DFT results

| crystal | theory | remark | Gibbs adsorption energy within the harmonic approximation at 200 °C and 10 Pa [eV] | Gibbs adsorption energy within the harmonic approximation at 300 °C and 10 Pa [eV] | Gibbs adsorption energy within the harmonic approximation at 400 °C and 10 Pa [eV] |
|---|---|---|---|---|---|
| CH3C(O)CHCCH2 on Mo(321) | r2SCAN+rVV10//rev-vdW-DF2 | the same calculation in rev-vdW-DF2 missed its lab check on binding energies | -3.59 | -3.26 | -2.94 |